r2SCAN gives ZrPt₈ (I4/mmm) a near-Fermi-level density of states (DOS, window half-width ≈ 0.2 eV) of 0.891 states/eV per atom.
SG4 predicts that Zn₆AgSc (Cmmm) (Cmmm order) (remark: doubtful: it includes the strain energy of another functional's geometry) has a ΔH_f of -0.12 eV/atom.
r2SCAN gives Ag₃Ni₅ (Fmmm) (-3.6% uniaxial strain along [100], other dimensions held) a calculated bandgap energy of 0.00 eV.
rMS-RPBEl gives CuAu-ordered copper indium disulfide (P4̄m2) (+1% uniaxial strain along [110]) an energy at which optical absorption first reaches 10 per micrometre of 1.678 eV, an optical reflectance for 589 nm light of 24.59 %, a n at 589 nm of 2.730, an Im(ñ) at 589 nm of 0.754, a n at 193 nm of 1.877 and an Im(ñ) at 193 nm of 1.665. In the lab, unstrained CuInS2 (chalcopyrite, I-42d) shows a refractive index of 2.6.
r2SCAN predicts that Ni7Cu3 (C2/m) has a near-Fermi-level density of states (DOS, window half-width ≈ 0.2 eV) of 0.868 states/eV per atom, a spin polarization ratio near the Fermi energy of -62.90 % and a maximum local spin moment of 0.621 μ_B.
HSE06 gives Mg2TaS3 (P-3m1) (remark: doubtful: it includes the strain energy of another functional's geometry) a ΔH_f of -1.08 eV/atom.
PBEsol predicts that IrK₄S₄ (C2/m) (remark: not the ground state) has a ΔH_f of -0.74 eV/atom.
B1WC predicts that C8H12P4 (P-1) (at 1.5 GPa) has a calculated direct gap E_g,dir of 2.949 eV.
N12 predicts that Sc₃GeN (Pm3̄m) has a ΔH_f of -1.14 eV/atom.
HSE06 predicts that CoFe (Pnma) (on the lattice of CoRh) has a calculated bandgap energy of 0.00 eV. When unstrained CoFe (phase not stated) is measured, the band gap is 0 eV (metallic, no gap).
r2SCAN+rVV10 gives AgSc2AlO5 (P3m1) a calculated direct gap E_g,dir of 0.663 eV.
LDA gives A15 RuCr₃ a calculated bandgap energy of 0.00 eV. Experimentally, RuCr3 (Pm-3n) has a band gap of 0 eV (Cr3Si type, a metal, no gap).
HSE06 predicts that KYCoCl6 (P312) has a maximum local spin moment of 2.636 μ_B.
r2SCAN predicts that InHf₄MgC₂ (P6̄m2) has a ΔH_f of -0.72 eV/atom.
r2SCAN predicts that BiLuSr₂O₆ (C2/m) has a ΔH_f of -2.70 eV/atom.
SOGGA gives MgSr₂I₆ (C2/m) a CBM effective mass of 0.37 mₑ.
r2SCAN predicts that Nb₂RhIrBa₂F₂ (P4̄m2) has a crystallographic density D_x of 6.570 g/cm3, an average nearest-neighbour interatomic distance of 2.602 Å, a unit cell dimension a of 4.850 Å, a lattice parameter c of 8.528 Å and a mean bond length between the Nb site and its 4 nearest neighbours of 2.479 Å.
r2SCAN predicts that HgCu₂GeSe₂Te₂ (Amm2) (+2.4% uniaxial strain along [100]) has a unit cell dimension a of 8.707 Å, a unit cell dimension b of 8.503 Å, a lattice parameter c of 11.30 Å, a crystallographic density D_x of 6.461 g/cm3, an average nearest-neighbour interatomic distance of 2.518 Å and a shortest Cu nearest-neighbour distance of 2.420 Å.
GFN1-xTB (tight binding) gives AlB₃N₄ (Imm2) (remark: doubtful: it relaxed to a cell whose proportions differ from the given one's by over 8%) a calculated bandgap energy of 0.64 eV.
PBEsol gives KCsS (Pnma) a directional harmonic mean hole mass ⟨1/m_h*⟩⁻¹ of 1.562 mₑ, a shear modulus (VRH average) of 9.71 GPa, a VRH Young's modulus of 25.07 GPa, a ν_H of 0.290 and a longitudinal sound velocity v_l (polycrystalline) of 3.130 km s⁻¹.
MACE-MPA-0 (machine-learned potential) predicts that CsNa2SbSe4 (I-42m) has a V/N of 35.5 Å³ per atom.
r2SCAN+D3(BJ) predicts that C₆H₁₆CoN₁₀O₈ (P1̄) (+2.4% biaxial strain in the (001) plane) has a maximum local spin moment of 2.677 μ_B.
PBEsol+SOC gives Sn₃Np (P4/mmm) (+1% biaxial strain in the (100) plane) a near-Fermi-level density of states (DOS, window half-width ≈ 0.4 eV) of 1.468 states/eV per atom, a maximum local spin moment of 3.233 μ_B and a maximum absolute site-resolved orbital moment m_orb of 2.935 μ_B. As measured, unstrained Sn3Np (AuCu3 type, Pm-3m) has an ordered moment of 0.3 μB (for Np, Mössbauer resonance).
r2SCAN gives LaRu2Si (Cmcm) (at 8 GPa) a calculated bandgap energy of 0.00 eV.
PBEsol predicts that NbAlPb₂O₆ (Fm3̄m) has a C44 of 108.1 GPa, a ν_H of 0.280, a longitudinal sound velocity v_l (polycrystalline) of 5.983 km s⁻¹, a polycrystalline transverse sound velocity of 3.307 km s⁻¹ and a θ_D from the mean sound velocity of 479.7 K.
PBEsol gives In4B2Sb3As3 (P-4m2) a ΔH_f of 0.22 eV/atom.
HSE06 gives FeCaOTe (P2₁/m) (-2% biaxial strain in the (001) plane) a maximum local spin moment of 3.524 μ_B.
PBEsol predicts that CdNaI₃ (R3̄) has a static dielectric constant κ of 9.9.
r2SCAN0 predicts that TbBa₂SbO₆ (Fm3̄m) has a maximum local spin moment of 5.858 μ_B.
LDA gives Zn₄CuIr₃La₂ (P4̄m2) (on the lattice of La2Ir3CuAl4) a calculated bandgap energy of 0.00 eV.
rSCAN gives SnLi₂MgS₄ (P4̄2m) a directional harmonic mean hole mass ⟨1/m_h*⟩⁻¹ of 0.792 mₑ.
SevenNet-l3i5 (machine-learned potential) predicts that Co₃IrSc₄ (P4/mmm) has a shear modulus (VRH average) of 28.43 GPa, a VRH Young's modulus of 79.72 GPa, a C11 of 189.7 GPa, a C12 of 105.8 GPa, a C13 of 110.5 GPa and a C33 of 189.3 GPa.